Calculated properties

yttrium monoaluminate in R-3c, #167, +1% biaxial strain in the (0001) plane, other dimensions held / HSE06@PBE / computed smallest direct gap: 6.994 eV
Sb2Se2Te, ultrathin sheet, +0.8% biaxial strain in its plane / DFT (LDA) / computed smallest direct gap: 0.937 eV
Y2GeSiO7 in Cm, -0.75% uniaxial strain along [001] / HSE06@PBE / computed smallest direct gap: 6.161 eV
InAlGa2N3P in Pm, #6, -3% biaxial strain in the (001) plane / DFT-PBE / average volume per atom: 14.1 Å3/atom
FeCl3, sheet / hybrid DFT (HSE06) / magnetization M: 0.00 μ_B/atom
Si4C3Ge in P3m1, #156 / rev-vdW-DF2 / formation enthalpy: 0.03 eV/atom
Fe2Co3Ag3 in P4mm, +1.5% uniaxial strain along [001], other dimensions held / r²SCAN+rVV10 / computed bandgap energy: 0.00 eV
PdRuSi2 in Pmc21 / DFT-PBE / average volume per atom: 14.2 Å3/atom
PbZn2SeTe2 in Cm, #8 / DFT (LDA) / computed smallest direct gap: 0.781 eV
GaY3N4 in P-43m, #215 / AM05 / electron band mass: 0.27 mₑ
ordered YRe2Si0.5Ge0.5C in Amm2, #38, at 6 GPa / DFT (r2SCAN) / maximum first-shell bond length around carbon: 1.932 Å / volumetric strain: -2.588 %
PbSiCl6 in P312, #149 / PBE+D3(BJ) / a: 6.788 Å / unit-cell parameter c: 5.968 Å / density ρ: 3.124 g/cm³ / mean nearest-neighbour distance: 2.319 Å / shortest Pb–neighbor distance in the first coordination shell: 2.884 Å / maximum first-shell bond length around lead: 2.884 Å
Cu2HgSnS4 in Pmn21, #31 / SevenNet-0 (machine-learned potential) / energy per atom referenced to the I-42m structure: -0.44 meV per atom
K3GaP2 in C2/c, #15 / PET-OMat-S (machine-learned potential) / average volume per atom: 37.8 Å3/atom
calcium dichloride in Fm-3m, #225 / DFT-PBEsol / density ρ: 2.529 g/cm³ / mean nearest-neighbour distance: 2.871 Å / a: 6.631 Å / average of the 8 shortest interatomic distances from the Ca site: 2.871 Å; vs experimental value: CaCl2 (hydrophilite, Pnnm): density = 2.2 g/cm³ (X-ray)
Ti6CN5 in C2/m, #12, -1.5% biaxial strain in the (001) plane / DFT-PBE / average DOS within approximately ±0.4 eV of the Fermi level: 0.376 states/eV per atom / E_strained − E_unstrained: 8.602 meV per atom / half-trace of the in-plane stress tensor (compression negative): -9.521 GPa